Calculated properties

compound	case	functional	remark	result
one Se atom on free-standing monolayer h-BN with a tetravacancy centred on a missing N (the N and its three neighbours) whose 6 edge atoms are O	at the TS for diffusion through the layer	r2SCAN+rVV10	-	distance from the centre plane of the sheet 0.04 Å; partial charge on Se (Bader) -0.03 e; m_Se within the PAW augmentation sphere 1.14 Bohr magnetons; minimum guest-to-sheet selenium–oxygen distance r_min 2.64 Å; minimum guest-to-sheet selenium–boron distance r_min 2.98 Å; largest sheet-atom displacement 0.53 Å
one Si atom on free-standing graphene with a four-atom hole (one C and its three neighbours)	atom at the site where it lands	r2SCAN+rVV10	bonds of the sheet break open	distance from the centre plane of the sheet 1.15 Å; partial charge on Si (Bader) 1.45 e; m_Si within the PAW augmentation sphere 0.07 Bohr magnetons; minimum guest-to-sheet silicon–carbon distance r_min 1.83 Å; largest sheet-atom displacement 0.60 Å
single Ca atom on freestanding 1T-PtS₂ monolayer with two S vacancies at nearest sites on opposite faces	at the relaxed adatom position	r2SCAN+rVV10	this method missed its lab check	absolute out-of-plane displacement from the sheet mid-plane 1.99 Å
Pb single atom on defective free-standing 1H-MoSe₂ monolayer with one missing Mo atom	transition-state structure for through-plane migration across the sheet	r2SCAN+rVV10	-	absolute out-of-plane displacement from the sheet mid-plane 1.76 Å; atoms-in-molecules (AIM) charge on Pb 0.90 e; Hirshfeld moment on Pb 0.05 Bohr magnetons; total magnetic moment 2 Bohr magnetons; closest Pb–Se distance 2.59 Å; E_def of the sheet 1.82 eV
one Ga atom on free-standing monolayer 1H-WS2 with two neighbouring empty S columns	at the transition state for passing through	r2SCAN+rVV10	-	absolute out-of-plane displacement from the sheet mid-plane 0.00 Å; atoms-in-molecules (AIM) charge on Ga 0.36 e; Hirshfeld moment on Ga 0.12 Bohr magnetons; total magnetic moment 1 Bohr magnetons; closest Ga–W distance 2.30 Å; E_def of the sheet 2.06 eV
one Sr atom on free-standing pristine monolayer GaSe	at the transition state for passing through	r2SCAN+rVV10	-	absolute out-of-plane displacement from the sheet mid-plane 0.08 Å; atoms-in-molecules (AIM) charge on Sr 1.32 e; Hirshfeld moment on Sr 0.00 Bohr magnetons; total magnetic moment 0.0 Bohr magnetons; closest Sr–Ga distance 2.88 Å; closest Sr–Se distance 3.02 Å
one Br atom on a free-standing trigonal-prismatic (1H) MoS₂ monolayer with one missing S in each face at the closest possible spacing	atom at the site where it lands	r2SCAN+rVV10	-	distance from the centre plane of the sheet 1.92 Å; partial charge on Br (Bader) -0.38 e; m_Br within the PAW augmentation sphere 0.01 Bohr magnetons; minimum guest-to-sheet bromine–molybdenum distance r_min 2.57 Å; largest sheet-atom displacement 0.25 Å; total spin magnetic moment 1 Bohr magnetons
one O atom on free-standing pristine monolayer 1H-WSe2	at the transition state for passing through	r2SCAN+rVV10	the highest hop lies on one face, not in the crossing	distance from the centre plane of the sheet 2.82 Å; partial charge on O (Bader) -0.96 e; m_O within the PAW augmentation sphere 0.00 Bohr magnetons; minimum guest-to-sheet oxygen–selenium distance r_min 1.71 Å; largest sheet-atom displacement 0.49 Å; distortion energy of the sheet 0.90 eV